Computed values

Task: estimate the GGA-PBE result for Mo2AgTe4 (Fd-3m, no. 227).
Answer: density of states N(E) averaged over approximately EF ± 0.4 eV 0.580 states/eV per atom, spin polarisation near the Fermi level 29.96 % and largest atomic spin magnetic moment 1.927 Bohr magnetons